Computed values

Formula	Case	Functional	Remark	Change in the electrostatic potential rise from the vacuum below to the vacuum above [mV]	out-of-plane 2D switchable polarisation (magnitude of ΔP_z/2) [pC/m]
a bilayer of WSSe (S-W-Se from the bottom) on MoSSe (S-Mo-Se from the bottom) sliding from AbA BcB to AbA CaC stacking	sites lettered from the bottom, anions in capitals, strained to a common lattice	HSE06-D3(BJ) on r²SCAN+rVV10 geometries	not checked against measurements	95.5	0.423
bilayer of α-In2Se3 (fourfold side down) sliding from AbBcA BcCaB to AbBcA CaAbC stacking	site letters run upward through the stack, cations lowercase and anions uppercase	rev-vdW-DF2	not checked against measurements; rough, as the gap is nearly or fully closed; a layer's own planes slip at some shifts, so it may keep its form only by symmetry	17.9	0.079
a bilayer of H-MoSTe (S-Mo-Te from the bottom) on MoSe2 sliding from AbA BaB to AbA CbC stacking	sites lettered from the bottom, anions in capitals, strained to a common lattice	HSE06-D3(BJ) on r²SCAN+rVV10 geometries	not checked against measurements	-32.9	0.145
parallel bilayer of GaSe-type AlTe on InSe sliding from AbbA BccB to AbbA CaaC stacking	site order bottom to top, uppercase = anion, coherently strained layers	HSE06-D3(BJ) on r²SCAN+rVV10 geometries	not checked against measurements	18.8	0.083
AP-stacked bilayer HfSe₂ along the sliding path from AbC AcB to AbC BaC	out-of-plane pressure of 2 GPa, stacking labeled bottom to top, anions in uppercase	HSE06-D3(BJ) on r²SCAN+rVV10 geometries	not checked against measurements	-136.1	0.603
an antiparallel bilayer of SnS2 on GaSe sliding from AbbA BaC to AbbA CbA stacking	sites lettered from the bottom, anions in capitals, strained to a common lattice	HSE06-D3(BJ) on r²SCAN+rVV10 geometries	not checked against measurements	10.3	0.045
bilayer of α-In2Se3-type Ga2Se3 (fourfold side down) sliding from AbBcA BaAcB to AbBcA CbBaC stacking	site letters run upward through the stack, cations lowercase and anions uppercase	optB86b-vdW	not checked against measurements; rough, as the gap is nearly or fully closed	-29.2	0.129
parallel SnSe₂-on-ZrSe₂ heterobilayer sliding from the AbC AbC to the AbC BcA configuration	site order bottom to top, uppercase = anion, coherently strained layers	HSE06-D3(BJ) on r²SCAN+rVV10 geometries	not checked against measurements	-43.7	0.193
a parallel bilayer of WS2 sliding from AbA BcB to AbA CaC stacking	under a vertical pressure of 4 GPa, sites lettered from the bottom, anions in capitals	HSE06-D3(BJ) on r²SCAN+rVV10 geometries	not checked against measurements	196.4	0.870
parallel bilayer of boron phosphide on WS2 sliding from AbA Bc to AbA Ca stacking	site order bottom to top, uppercase = anion, coherently strained layers	optB86b-vdW	not checked against measurements; only one of the two stackings is stable, so it can't switch	-20.7	0.092
bilayer MoS₂ (0° twist, sliding from AbA BcB to AbA CaC)	ε_biaxial = +4%, registry given bottom first, anions in caps	HSE06-D3(BJ) on r²SCAN+rVV10 geometries	not checked against measurements	121.8	0.539
an antiparallel bilayer of SnS2 on GaS sliding from AbbA BaC to AbbA CbA stacking	sites lettered from the bottom, anions in capitals, strained to a common lattice	HSE06-D3(BJ) on r²SCAN+rVV10 geometries	not checked against measurements	8.7	0.038